DFT results

- C6H6AlIO2 in P-1, triclinic: rVV10 bulk elastic modulus 13 GPa
- AlAg3Pd4 in I4/mmm, tetragonal: DFT (PBEsol) bulk elastic modulus 160 GPa
- AlCoPtY3Mg3 in P-6, hexagonal: MACE-MPA-0 (machine-learned potential) bulk elastic modulus 60 GPa
- Co3Fe2Mn2 in Cm, monoclinic: MACE-MPA-0 (machine-learned potential) bulk elastic modulus 121 GPa
- HgCu2SiSTe3 in Cm, monoclinic: DFT (PBEsol) bulk elastic modulus 59 GPa
- MnMgF6 in P312, trigonal: DFT (PBEsol) bulk elastic modulus 65 GPa
- Ir6AgPt in P4/mmm, tetragonal: SevenNet-0 (machine-learned potential) bulk elastic modulus 313 GPa
- MnNi12Ag3 in P4/mmm: PET-OMat-S (machine-learned potential) bulk elastic modulus 164 GPa
- In4Hg3CdLa4Mg4 in P-43m, cubic: hybrid DFT (HSE06) bulk elastic modulus 50 GPa
- ordered Mg0.125Zn0.875Te in I-42m, tetragonal: PET-OMAD-S (machine-learned potential) bulk elastic modulus 47 GPa
- FeK2Se2 in Ibam, orthorhombic: DFT (PBEsol) bulk elastic modulus 25 GPa
- Sn2SrBaSe4 in P2/m, monoclinic: DFT (PBEsol) bulk elastic modulus 48 GPa
- NiPt4Co4 in I4/mmm, tetragonal: EAM (force field) bulk elastic modulus 221 GPa
- Co6MgAs4 in P-6m2, hexagonal: PET-OMat-S (machine-learned potential) bulk elastic modulus 164 GPa
- Zn3Ga2RuLu3 in P-62m, hexagonal: hybrid DFT (HSE06) bulk elastic modulus 82 GPa
- Zn4CuPd in C2/m, monoclinic: PET-OMAD-S (machine-learned potential) bulk elastic modulus 123 GPa
- Al2Rh4MnCr in P4/mmm, tetragonal: DFT (r2SCAN) bulk elastic modulus 204 GPa
- FeHfBa2O6 in Fm-3m, cubic: CHGNet 0.3.0 (machine-learned potential) bulk elastic modulus 118 GPa
- SnNbAs in P4/nmm, tetragonal: SevenNet-l3i5 (machine-learned potential) bulk elastic modulus 128 GPa
- InNbTaB in P-3m1, trigonal: MACE-MPA-0 (machine-learned potential) bulk elastic modulus 147 GPa
- ZrTaGaC in P-3m1: PET-MAD-S 1.6 (machine-learned potential) bulk elastic modulus 159 GPa
- TaNi2YO6 in R3, rhombohedral: CHGNet 0.3.0 (machine-learned potential) bulk elastic modulus 126 GPa
- Hg3MgSTe3 in R3m, rhombohedral: PET-OMat-S (machine-learned potential) bulk elastic modulus 36 GPa
- Pt5V3 in P4/mmm, tetragonal: DFT (PBEsol) bulk elastic modulus 268 GPa
- AlCuSiO4 in I-4, tetragonal: DFT (r2SCAN) bulk elastic modulus 97 GPa
- PdHf2O in Cmcm, orthorhombic: SevenNet-l3i5 (machine-learned potential) bulk elastic modulus 160 GPa
- GaAl3Ca2Te8 in C2, monoclinic: PET-OMAD-S (machine-learned potential) (remark: doubtful: it relaxed to a cell whose proportions differ from the given one's by over 8%) bulk elastic modulus 21 GPa
- Nb2Rh in Fmmm: HISS bulk elastic modulus 224 GPa
- Sn6Pd5Au in P-3m1, trigonal: PET-OMat-S (machine-learned potential) bulk elastic modulus 94 GPa
- TiSnBr6 in C2/m, monoclinic: r2SCAN+D3(BJ) bulk elastic modulus 20 GPa
- Fe3Pd2Co3 in P3m1, trigonal: MACE-MPA-0 (machine-learned potential) bulk elastic modulus 155 GPa
- GaPdSc in P-62m, hexagonal: PET-OMat-S (machine-learned potential) bulk elastic modulus 104 GPa